DFT results

At the r2SCAN+U level, Co2(AsO4)Cl (space group P21/m) (at 300 K) shows a κ<sub>lat</sub> (a axis) of 4.6 W/(m K), a lattice thermal conductivity κ<sub>l</sub> in the b direction of 4.9 W/(m K) and a lattice thermal conductivity along [001] of 2.8 W/(m K). At the r2SCAN+U level, CoO<sub>3</sub>Te (space group No. 62) (remark: without LO-TO splitting) shows a highest-frequency Γ mode without LO–TO splitting of 701 1/cm. At the r2SCAN level, F<sub>5</sub>MgSb (space group No. 14) shows an avg. on-site spring constant k of Mg of 172 N/m, an avg. on-site spring constant k of Sb of 293 N/m and an avg. on-site spring constant k of F of 106 N/m. At the r2SCAN+U level, AgF<sub>8</sub>Ni<sub>2</sub>Zn (space group No. 12) (at 300 K) shows a third-order force as a percentage of the second-order force for classical thermal displacements of 21, a four-phonon percentage of the total scattering rate of heat-carrying phonons of 13 and a percent of lattice heat conduction due to interband phonon tunneling of 12. According to r2SCAN and r2SCAN+rVV10, PuBr3-type Cl<sub>3</sub>Dy has an ω<sub>LO</sub>,max of 284 1/cm. According to r2SCAN, C<sub>2</sub>CaO<sub>6</sub>Sr (space group No. 26) has a position of the strongest Raman peak of 270 1/cm, a percentage of the total Raman spectral area in the strongest line of 15, a Raman efficiency of the strongest peak of 22 ×10⁻⁹ per cm per sr, a Raman scattering efficiency dS/dΩ summed over all modes of 150 ×10⁻⁹ per cm per sr and an average high-frequency dielectric constant ε<sub>∞</sub> of 2.69. At the r2SCAN+U level, olivine-type CoO<sub>4</sub>P shows a root-mean-square displacement of cobalt atoms along a at 298 K of 0.072 angstrom, a √⟨u_b²⟩ of Co at 298 K of 0.077 angstrom, an rms vibrational amplitude of cobalt in the c direction at 298 K of 0.070 angstrom, a root-mean-square displacement of phosphorus atoms along a at 298 K of 0.064 angstrom, a √⟨u_b²⟩ of P at 298 K of 0.067 angstrom and an rms vibrational amplitude of phosphorus in the c direction at 298 K of 0.069 angstrom. At the HSE06 + SOC level, holes in Y2ZnPtO6 (space group P21/c) shows a thermopower at 300 K for a doping level of 1e+18 cm⁻³ of 608 μV/K, a thermopower at 300 K for a doping level of 1e+19 cm⁻³ of 411 μV/K, a thermopower at 300 K for a doping level of 1e+20 cm⁻³ of 226 μV/K and a thermopower at 300 K for a doping level of 1e+21 cm⁻³ of 84 μV/K. At the HSE06 + SOC level, electrons in Li3AsO4 (space group Pmn21) shows a thermopower at 600 K for a doping level of 1e+18 cm⁻³ of -513 μV/K, a thermopower at 600 K for a doping level of 1e+19 cm⁻³ of -317 μV/K and a thermopower at 600 K for a doping level of 1e+20 cm⁻³ of -139 μV/K. At the HSE06 level, IrSi<sub>3</sub>Sm (space group No. 107) shows a Seebeck coefficient S of the undoped material at 300 K of 4 μV/K, a Seebeck coefficient S of the undoped material at 600 K of 6 μV/K and a Seebeck coefficient S of the undoped material at 900 K of 7 μV/K. At the r2SCAN level, AsCu<sub>3</sub>F<sub>12</sub> (space group No. 229) (remark: has imaginary modes; may be too low, without LO-TO splitting) shows a max. phonon frequency of 699 1/cm. At the HSE06 level, MnTiVSe4 (space group Cm) shows a high-frequency dielectric constant ε<sub>∞</sub> of 12.2, a RI of 3.49, a birefringence of 0.690, a below-bandgap Fresnel reflectance of 0.307 and an electronic polarizability of 26.8 Å³ per formula unit. According to r2SCAN, Ca3BN3 (space group P4/mmm) (at 600 K) has an a-axis lattice thermal conductivity of a single 100 nm grain of 4.9 W/(m K), a lattice contribution to the thermal conductivity along b within one grain of size 100 nm of 4.9 W/(m K) and a κ<sub>L</sub> along c in a single 100 nm grain of 2.1 W/(m K). At the r2SCAN level, K2Ni3S4 (space group Fddd) (at 300 K) shows a median MFP of heat-carrying phonons of 7.9 nm, a median velocity of the phonons responsible for heat conduction of 2.0 km/s and a median relaxation time τ of the heat carriers of 4.0 ps. At the r2SCAN level, bowieite (Rh<sub>2</sub>S<sub>3</sub>) (at 300 K) shows a κ<sub>lat</sub> of 21 W/(m K), a κ<sub>L</sub> (isotopically pure) of 22 W/(m K), a lattice thermal conductivity κ<sub>L</sub> for 100 nm grains of 10 W/(m K), a lattice thermal diffusivity of 9.5 mm²/s, a heat capacity at constant volume (C<sub>v</sub>) of 2.25 MJ/(m³ K) and an anharmonic phonon linewidth as a percentage of phonon frequency (weighted by heat capacity) of 0.41. According to r2SCAN, Cl1 O3 Se1 Tm1 (space group No. 62) (at 600 K) has an ω at 50% κ<sub>ph</sub> accumulation of 45 1/cm and an ω at 90% κ<sub>ph</sub> accumulation of 174 1/cm. According to r2SCAN+rVV10 and r2SCAN, Ba<sub>2</sub>Se<sub>3</sub>Zn (space group No. 62) has a position of the strongest infrared absorption band of 128 1/cm, an intensity of the strongest IR band of 387 km/mol, a total infrared intensity of 1144 km/mol and an ω<sub>LO</sub>,max of 226 1/cm. At the r2SCAN level, Al<sub>2</sub>Ga<sub>2</sub>O<sub>9</sub>Sb<sub>2</sub> (space group No. 55) shows a F<sub>vib</sub>(50 K) of 74 meV per atom, a F<sub>vib</sub>(100 K) of 73 meV per atom, a F<sub>vib</sub>(200 K) of 64 meV per atom, a F<sub>vib</sub>(298 K) of 50 meV per atom, a F<sub>vib</sub>(600 K) of -30 meV per atom and a F<sub>vib</sub>(1000 K) of -190 meV per atom. According to r2SCAN+rVV10, Bi3SbTe6 (space group R-3m) has an rms vibrational amplitude of bismuth in the c direction at 298 K of 0.139 angstrom, a √⟨u_⊥c²⟩ of Bi at 298 K of 0.120 angstrom, an rms vibrational amplitude of antimony in the c direction at 298 K of 0.146 angstrom, a √⟨u_⊥c²⟩ of Sb at 298 K of 0.121 angstrom, an rms vibrational amplitude of tellurium in the c direction at 298 K of 0.118 angstrom and a √⟨u_⊥c²⟩ of Te at 298 K of 0.115 angstrom. At the r2SCAN level, Mg<sub>3</sub>O<sub>6</sub>Se (space group No. 148) (at 600 K) shows a κ<sub>lat</sub> (a axis) of 5.7 W/(m K), a lattice thermal conductivity κ<sub>l</sub> in the b direction of 5.7 W/(m K) and a lattice thermal conductivity along [001] of 6.1 W/(m K). According to r2SCAN and r2SCAN+rVV10, GaInSSe<sub>3</sub>Zn (space group No. 1) has a refractive index for light polarized at θ = 79° from z and φ = 148° from x of 2.520, a refractive index for light polarized at θ = 56° from z and φ = −115° from x of 2.528 and a refractive index for light polarized at θ = 36° from z and φ = 43° from x of 2.550. According to HSE06 + SOC, negative charge carriers (e⁻) in BaMgO<sub>2</sub> (space group No. 152) has a thermopower at 600 K for a doping level of 1e+18 cm⁻³ of -479 μV/K, a thermopower at 600 K for a doping level of 1e+19 cm⁻³ of -284 μV/K and a thermopower at 600 K for a doping level of 1e+20 cm⁻³ of -114 μV/K. According to r2SCAN + SOC, mobile holes (h⁺) in C<sub>10</sub>H<sub>8</sub>CdCl<sub>2</sub>N<sub>2</sub> (space group No. 50) has a thermopower at 600 K for a doping level of 1e+18 cm⁻³ of 739 μV/K, a thermopower at 600 K for a doping level of 1e+19 cm⁻³ of 540 μV/K, a thermopower at 600 K for a doping level of 1e+20 cm⁻³ of 342 μV/K and a thermopower at 600 K for a doping level of 1e+21 cm⁻³ of 147 μV/K. According to r2SCAN+rVV10, AsBa<sub>2</sub>SbZn (space group No. 11) (at 300 K) has a κ<sub>lat</sub> (a axis) of 0.75 W/(m K), a lattice thermal conductivity κ<sub>l</sub> in the b direction of 2.3 W/(m K) and a lattice thermal conductivity along [001] of 0.92 W/(m K).